DFT results

DFT (PBEsol) gives a thin (100)-oriented layer of CaPd4In2 (with a thickness of about 12 Å, orientation given in the ordered crystal's own axes) a lattice parameter a of 4.320 Å, a lattice parameter b of 7.820 Å, a mean NN distance of 2.658 Å and a vertical height h between the lowest and highest atoms of 10.16 Å.

DFT (PBEsol) predicts that Ag-site Cu (CuAg) in Nb2MoRu4Ag in P4/mmm (on 1 of 4 sublattice sites) has a lattice parameter a of 4.312 Å, a lattice parameter c of 6.406 Å, a mean distance between the dopant and its 14 nearest neighbours of 2.845 Å and a per-atom volume change ΔV/V0 of -1.088 %.

r2SCAN meta-GGA predicts that In-site Sn (SnIn) in Cu5In in P-62m (on 1 of 6 sublattice sites) has a lattice parameter a of 4.607 Å, a lattice parameter c of 4.256 Å, a mean distance between the dopant and its 12 nearest neighbours of 2.682 Å and a per-atom volume change ΔV/V0 of 0.173 %.

r2SCAN meta-GGA predicts that C-site F (FC) in rock-salt HfC (on 1 of 16 sublattice sites) has a lattice parameter a of 4.649 Å, a mean distance between the dopant and its 6 nearest neighbours of 2.454 Å and a per-atom volume change ΔV/V0 of 0.533 %.

r2SCAN+D3(BJ) gives Br-site Se (SeBr) in ScIBr in P2_1/m (on 1 of 8 sublattice sites) a lattice parameter a of 6.745 Å, a lattice parameter b of 3.900 Å, a lattice parameter c of 6.836 Å, a mean distance between the dopant and its 3 nearest neighbours of 2.609 Å and a per-atom volume change ΔV/V0 of 0.293 %.

r2SCAN meta-GGA predicts that Cr-site Mn (MnCr) (site 1 of 3) in Cr3HfTi2N6 in P3m1 (on 1 of 12 sublattice sites) has a lattice parameter a of 3.038 Å, a lattice parameter c of 14.52 Å, a mean distance between the dopant and its 6 nearest neighbours of 2.175 Å and a per-atom volume change ΔV/V0 of 0.642 %.

r2SCAN meta-GGA predicts that Si substituting for Al (next to 4 Al, 2 Mo and 6 Ti) in Ti4MoAl3 in Cm (1 in 15) has a lattice parameter a of 9.898 Å, a lattice parameter b of 9.176 Å, a lattice parameter c of 2.826 Å, a mean distance between the dopant and its 12 nearest neighbours of 2.794 Å and a per-atom volume change ΔV/V0 of -0.513 %.

r2SCAN meta-GGA gives Ge-site Ga (GaGe) in chalcopyrite CdGeAs2 in I-42d (on 1 of 8 sublattice sites) a lattice parameter a of 5.959 Å, a lattice parameter c of 11.37 Å, a mean distance between the dopant and its 4 nearest neighbours of 2.449 Å and a per-atom volume change ΔV/V0 of -0.061 %.

r2SCAN meta-GGA predicts that Na substituting for In in chalcopyrite AgInSe2 in I-42d (1 in 8) has a lattice parameter a of 6.086 Å, a lattice parameter c of 12.15 Å, a mean distance between the dopant and its 4 nearest neighbours of 2.775 Å and a per-atom volume change ΔV/V0 of 0.156 %.

r2SCAN meta-GGA predicts that C substituting for N (site 3 of 3) in Hf5NbN6 in P-6m2 (1 in 24) has a lattice parameter a of 3.118 Å, a lattice parameter c of 16.35 Å, a mean distance between the dopant and its 6 nearest neighbours of 2.252 Å and a per-atom volume change ΔV/V0 of 0.230 %.

r2SCAN meta-GGA predicts that Fe-site In (InFe) in full-Heusler FeCo2Ga (on 1 of 8 sublattice sites) has a lattice parameter a of 5.712 Å, a mean distance between the dopant and its 8 nearest neighbours of 2.553 Å and a per-atom volume change ΔV/V0 of 2.177 %.

r2SCAN meta-GGA predicts that C-site B (B_C) (next to 3 Hf and 3 V) in Hf2VC3 in P-3m1 (on 1 of 12 sublattice sites) has a lattice parameter a of 3.183 Å, a lattice parameter c of 7.747 Å, a mean distance between the dopant and its 6 nearest neighbours of 2.262 Å and a per-atom volume change ΔV/V0 of 0.774 %.